a-Zr0.1818Al0.1818O0.6364, S-for-O substitution, mean over sites / HSE06 hybrid DFT (remark: this method failed its lab check; a learned potential made the glass) / effective correlation energy U for charge state +1 -1.22 eV
amorphous Al2O3, Ti on Al's site, mean over sites / HSE06 hybrid DFT (remark: this method failed its lab check; a learned potential made the glass) / effective correlation energy U for charge state 0 1.94 eV